Computed values

compound & symmetry & system & method & result \\
\hline
Se1 Ta2 & P4/nmm & iron at the tantalum position (Fe_{Ta}) (14-fold site), 1 out of 16 & DFT (r2SCAN) & average DOS within approximately ±0.4 eV of the Fermi level 0.555 states/eV per atom; spin polarisation in the vicinity of the Fermi level 3.12 %; net magnetic moment of the simulation cell (spin only) 3.597 Bohr magnetons; max. atomic spin moment m_s 2.788 Bohr magnetons \\
NbSe2I2 & C2/m & sheet, 2 layers & TASK & electron affinity χ 3.74 eV \\